Computed values

optPBE-vdW predicts that Sr2MnO3 in Immm has a V/N of 15.1 Å³ per atom.

HSE06 predicts that LaScS₂ in No. 166 (lattice fixed to that of LaYS₂) has a DOS near EF (about ±0.2 eV) of 0.426 states/eV per atom and an average Fermi velocity of 6.029 10⁵ m/s.

HSE06+D3 gives solid hydrogen peroxide (HO) (+1.6% equibiaxial strain in (110)) a strain perpendicular to the (110) plane of -0.856 %.

PET-OMat-S (machine-learned potential) gives Cd₂HgSTe₂ in No. 156 a V/N of 33.0 Å³ per atom.

AM05 predicts that ordered Ba₀.₅Sr₀.₅InN in No. 74 has a DOS near EF (about ±0.4 eV) of 0.211 states/eV per atom.

MACE-MPA-0 (machine-learned potential) predicts that TaTiCo₆ in No. 123 has a B0 of 211 GPa.

PET-OMat-S (machine-learned potential) gives PdSnBi₂ in No. 65 (lattice fixed to that of PdSnSb₂) a lowest optical phonon frequency at Γ (imaginary shown as negative) of 45.60 cm⁻¹.

PBEsol predicts that Cs₂CoS₂F in No. 164 (uniaxially strained by +1.5% along [0001]) (remark: without LO-TO splitting) has a highest-frequency Γ mode without LO–TO splitting of 333 cm⁻¹.

PBEsol+DMFT gives IrNiSi4 in R-3m a maximum PM-phase persistent d-shell moment of 0.000 μB, a largest unscreened (instantaneous) d-shell local moment of 0.980 μB and a quasiparticle mass enhancement of 1.021.

r2SCAN predicts that CaCuO2 in P4/mmm has a V/N of 11.6 Å³ per atom.

PET-MAD-S 1.6 (machine-learned potential) predicts that Ni₂B in No. 140 (+2% (001) biaxial strain, out-of-plane dimension fixed) has an elastic strain energy of 11.59 meV per atom and a direction-averaged in-plane stress σip (positive for tension) of 10.42 GPa.

WC predicts that Sc₂CuGa₃ in No. 156 has a theoretical VBM–CBM gap of 0.00 eV.

r²SCANh gives AgBO₂ in No. 122 a theoretical VBM–CBM gap of 2.60 eV.

PBEsol predicts that ordered Na₀.₅Li₀.₅Cl₀.₇₅Br₀.₂₅ in No. 123 has a mh* (harmonic average over directions) of 1.171 m_e, a G_VRH of 17.14 GPa, a Hill Young's modulus EH of 42.73 GPa, a maximum zone-centre phonon frequency ω_max of the modelled cell of 234.5 cm⁻¹, a ν (Hill average) of 0.247 and a polycrystalline P-wave velocity of 4.510 km/s.

LDA predicts that Ir2GaAl in P4/mmm has a B0 of 263 GPa.

PBEsol gives TaWC in No. 8 an electrical resistivity at 300 K of 32.6 micro-ohm cm.